We ran scalar-relativistic Hartree-Fock on a pair of neutral Ar and I atoms in vacuum (lowest electronic state found, spin-unrestricted) (remark: unlike r2SCAN's) and found that its net number of unpaired spins (0.25 Å apart) is 3, its net number of unpaired spins (0.4 Å apart) is 3 and its net number of unpaired spins (0.45 Å apart) is 3. When gaseous Ru(EtCp)(CO)2⁻ (singlet, anion of: dicarbonyl(ethylcyclopentadienyl)ruthenium) is calculated with ωB97X-D3(BJ), the Hirshfeld charge on the Ru atom is 0.13 e, the Hirshfeld charge on the ethylcyclopentadienyl ligand is -0.48 e and the Hirshfeld charge on each carbonyl ligand is -0.33 e. We ran HSE06 ΔSCF on r²SCAN+rVV10 geometries on a surface Si atom (bonded to 4 O; 2.9 Å below the surface's top heavy atom; one of 4 alike) of (101) facet of SiO2 in the α-cristobalite phase capped with 4.9 F per nm² (remark: its lab check passed, but had no case like this) and found that its core-level Si 2p3/2 binding energy (from the vacuum level, calibrated to one measured line) is 109.83 eV. We ran scalar-relativistic r²SCAN on a pair of neutral Mn and Y atoms in vacuum (lowest electronic state found, relative to the separate atoms) (remark: not checked against measurements) and found that its interaction energy (1.2 Å apart) is 37.09 eV, its interaction energy (1.3 Å apart) is 22.00 eV, its interaction energy (1.4 Å apart) is 12.79 eV, its interaction energy (1.5 Å apart) is 7.025 eV, its interaction energy (1.6 Å apart) is 3.594 eV and its interaction energy (1.8 Å apart) is 0.744 eV. We ran LAK on r²SCAN geometries on a Zn atom (bonded to 5 O; 2.70 Å from the defect) at interstitial H (charge +1; as a hydroxyl; nearest metals Ga at 2.3 Å, Zn at 2.6 Å, Zn at 2.7 Å, Ga at 2.9 Å and In at 3.1 Å) in amorphous InGaZnO4 of low density (5.53 g/cm³) (remark: such values missed their lab check; a learned potential made the glass) and found that its quadrupole coupling C_Q of ⁶⁷Zn is -28.3 MHz. We ran PBEsol on HSE06 geometries on a defect pair of an oxygen dopant on an arsenic site and a gallium-site vacancy in zinc-blende GaAs (charge -1, spin 1/2, about Cs symmetry, nucleus: As with 4 Ga at 2.45 to 2.47 Å, 4.16 Å from the atom with the most spin, mean of 2 alike, the lower in isotropic coupling's size of 2 such) (remark: the isotropic part lacks core polarization; in a test radical the isotropic part was over 25% off the all-electron value) and found that its isotropic ⁷⁵As hyperfine coupling a is 7.29 MHz and its axial ⁷⁵As hyperfine coupling b (A∥ = a + 2b) is 8.12 MHz. We ran HSE06//r²SCAN+rVV10 on GaN(0001), with NH2 on three in four of the top Ga atoms and NH3 on the rest, after replacing 5.7 NH2 per nm² by F (1.05 nm² cell) (remark: the polar slab has an unscreened field) and found that its shift of the vacuum level from the unmodified surface (against the potential deep in the slab) is 1.09 eV. When wurtzite GaN alloyed with Ca and Zr at 8.33% and 8.33% of the cation sites, respectively (stress-free, one quasi-random Ga40Ca4Zr4N48 cell) is calculated with r2SCAN (remark: not checked against measurements), the lattice constant a is 3.273 Å and the lattice constant c is 5.239 Å. We ran r²SCAN+rVV10 on the reaction HfCl4 → HfCl3* + Cl* at a full inhibitor layer of 1,2,4-triazole (bound by triazole → C2H2N3* + ½ H2; 5.4 per nm²), less one molecule per cell, on Cu (111), bare (1.48 nm² cell) (remark: not checked against measurements; the inhibitors move aside, over an unknown barrier) and found that its transition-state energy (relative to the separated reactants) is -1.69 eV, its activation barrier (from the adsorbed state) is 0.23 eV, its shift of the transition-state energy by the inhibitor (inhibited less uninhibited surface, each at its best site) is -0.58 eV and its reaction energy (from the separated reactants to the adsorbed products) is -1.76 eV. We ran r2SCAN on a beryllium dopant on a zirconium site in monoclinic ZrO2 (charge -2, atom: O with 3 Zr at 2.06 to 2.15 Å, 2.4 Å from the defect) and found that its Bader charge of O (ground state) is -1.32 e and its change in the Bader charge of O (from the perfect crystal) is 0.04 e. We ran r2SCAN on Sb substituting for Si at the coincidence interface of B20 CoSi(001) with Ti-terminated TiN(111) (substituting on the most compressed Si site, one solute atom per 1.15 nm², matched at 6:15 surface cells, rotated by 0°, TiN strained by 1.5% and -2.4%) (remark: not checked against measurements; an idealized interface, with no sites tried inside the TiN; the host has moments that may be an artifact; the interface was relaxed in a higher electronic state) and found that its segregation energy from a substitutional site in bulk CoSi (negative if bound) is 0.13 eV. When an interfacial Si dangling bond (O₂Si back-bonds) at the Si(111)/SiO2 interface (1.4 Å into the amorphous SiO2 from interface 1, Fermi level at the VBM of Si, against H2 molecules) is calculated with HSE06 (remark: one site in one model; not checked against measurements), the formation energy from the H-passivated site (charge +1) is 0.91 eV, the formation energy from the H-passivated site (charge 0) is 1.55 eV and the formation energy from the H-passivated site (charge -1) is 3.19 eV. We ran ωB97M(2)//PBE0-D3(BJ) on the gas-phase reaction Pt(CO)3(py) → Pt(CO)3 + pyridine (py: pyridine) (remark: not checked against measurements) and found that its bond dissociation enthalpy at 298 K is 31.8 kJ/mol. When YPdSi (Pmmn) (r2SCAN structure, axes a < c < b) is calculated with r²SCAN + Boltzmann transport with a constant relaxation time (remark: this method missed its lab check on Hall coefficients for a constant mean free path; a component's sign depends on the scattering that is assumed; so anisotropic that a polycrystal's value can lie far from the mean), the ordinary weak-field Hall coefficient at 295 K (negative if electron-like) (field along a) is 4.26 ×10⁻¹⁰ m³/C, the ordinary weak-field Hall coefficient at 295 K (negative if electron-like) (field along b) is 14.0 ×10⁻¹⁰ m³/C, the ordinary weak-field Hall coefficient at 295 K (negative if electron-like) (field along c) is 3.48 ×10⁻¹⁰ m³/C and the ordinary weak-field Hall coefficient at 295 K (negative if electron-like) (averaged over directions) is 7.26 ×10⁻¹⁰ m³/C. When substitutional N at the O site in a-InGaZnO with In:Ga:Zn = 1:3:2 (at an O site originally bonded to Ga at 1.82 Å, Ga at 1.83 Å, Zn at 1.99 Å) is calculated with r2SCAN (remark: a learned potential made the glass; not checked against measurements, and a related check on crystals missed; a single hole may be bound too weakly; one site in one model), the effective correlation energy U is 0.29 eV. When an O atom (neighbours Zn at 1.95 Å (which has 4 O), Zn at 1.97 Å (4 O), In at 2.03 Å (6 O)) in amorphous phase of In-Ga-Zn-O with 1:3:6 cation stoichiometry (defect-free, quenched sample 4, 1 eV broadening, energy scale calibrated to ZnO's measured peak) is calculated with r²SCAN with half a core hole (remark: not checked against measurements; a learned potential made the glass), the peak cross-section of the O K-edge absorption (1st of 4 peaks) is 1.05 Mb, the peak cross-section of the O K-edge absorption (2nd of 4 peaks) is 0.77 Mb, the peak cross-section of the O K-edge absorption (3rd of 4 peaks) is 0.71 Mb and the peak cross-section of the O K-edge absorption (4th of 4 peaks) is 0.58 Mb. When a Si dangling bond with back-bonds to two Si and one Ge near the interface between SiO2 and Si0.5Ge0.5(001) pseudomorphic to Si (0.8 Å into the Si0.5Ge0.5 from interface 2, total charge 0, reaction: Si• + H2 → Si-H + H) is calculated with HISS (remark: one path at one site in one model; the released atom ends up bonded, not free; the same calculation in HSE06 missed its lab check), the energy of the initial state relative to the neutral dangling bond alone and H2 in the gas is 0.26 eV, the energy of the transition state relative to the neutral dangling bond alone and H2 in the gas is 1.41 eV and the reaction energy from separated reactants to separated products is 1.08 eV. We ran transition-state theory on RPBE//r²SCAN+rVV10 on the reaction C2H2(g) → C2H2* (addition to dangling bonds; one C atom bonds to each site) at two neighbouring atoms of a step's edge (bare Si and bare Si) on stepped 4H-SiC(000-1) surface with bilayer steps, H-terminated except at the reaction site (2.62 nm² cell) (remark: r2SCAN+rVV10 missed its lab check on barriers; a spin crossing wasn't calculated; a structure isn't fully relaxed; its electronic state is in doubt) and found that its log10 of the rate of crossing the barrier in s⁻¹ (from the gas at 1 Torr, per free site, 1100 °C) is 3.3, its log10 of the rate of crossing the barrier in s⁻¹ (from the gas at 1 Torr, per free site, 1350 °C) is 3.5 and its log10 of the rate of crossing the barrier in s⁻¹ (from the gas at 1 Torr, per free site, 1600 °C) is 3.7. When a pair of neutral Pb and Bi atoms in vacuum (lowest electronic state found, relative to the separate atoms) is calculated with scalar-relativistic Hartree-Fock (remark: not checked against measurements; lacks spin-orbit coupling, which matters here), the interaction energy (2 Å apart) is 7.312 eV, the interaction energy (2.2 Å apart) is 3.053 eV, the interaction energy (2.4 Å apart) is 1.147 eV and the interaction energy (2.6 Å apart) is 0.128 eV. When a Cl atom (bonded to Al, and to Hf of the surface) of intact adsorbed AlMe2Cl on bare monoclinic HfO2(-111) (coverage 0.76 per nm²) is calculated with r²SCAN ΔSCF on r²SCAN+rVV10 geometries (remark: its lab check passed, but had no case like this), the core-level Cl 2p3/2 binding energy (from the vacuum level of the adsorbate-free surface, calibrated to one measured line) is 204.31 eV. We ran r²SCAN+rVV10 on the reaction Si-O + H2O → Si-OH + H-O of one molecule with one Si-O bond in a-MgSiO3 (at one 1.62 Å bond picked as typical, with the attacked Si bonded to 4 O, and the leaving O to 2 Si at an angle of 122° to the bond, in the product) (remark: a learned potential made the glass; other bonds change too; the attacked bond doesn't fully break) and found that its Bader charge of the attacked Si is 3.23 e, its Bader charge of the leaving O is -1.55 e, its Bader charge of the molecule's O is -1.45 e and its Bader charge of the transferred H is 0.68 e. We ran HSE06 on a fluorine dopant on a phosphorus site in B3 AlP and found that its transition level above valence band (+2/0) is 1.18 eV and its transition level below conduction band (+2/0) is 1.10 eV. When the reaction MoOCl4 → MoOCl3* + Cl* at a full inhibitor layer of butylphosphonic acid (bound by BuPO3H2 → PC4H10O3* + ½ H2; 5.4 per nm²), less one molecule per cell, on W (110), bare (1.48 nm² cell, gas at 10 Pa) is calculated with transition-state theory on rev-vdW-DF2//r²SCAN+rVV10 (remark: not checked against measurements; a product has no bond to the surface, and might desorb; each molecule is taken to wait as the bound ion; the inhibitors move aside, over an unknown barrier; the reference layer relaxed to a lower form; with estimated vibrations), the log10 of the reverse rate constant in s⁻¹ (400 °C) is 3.4. We ran transition-state theory on ωB97M-V//r²SCAN+rVV10 on the reaction Ru(EtCp)* + H2 → RuH(EtCp)* + H* (with that H on an atom that held the fragment) on amorphous Ta2O5 with 4.7 OH per nm², carrying the product of O-H* + Ru(EtCp)2 → O-Ru(EtCp)* + EtCpH (1.27 nm² cell, gas at 10 Pa) (remark: not checked against measurements; one patch of a glass that a learned potential made; the adsorbed molecule has a nearly broken bond; the product can fall back, so it assumes a further step that takes 1 s; the slab has a lower form) and found that its log10 of the net rate per site in s⁻¹, ignoring competing reactions (150 °C) is -14.8, its log10 of the net rate per site in s⁻¹, ignoring competing reactions (250 °C) is -14.0, its log10 of the net rate per site in s⁻¹, ignoring competing reactions (350 °C) is -13.5 and its log10 of the net rate per site in s⁻¹, ignoring competing reactions (450 °C) is -13.1.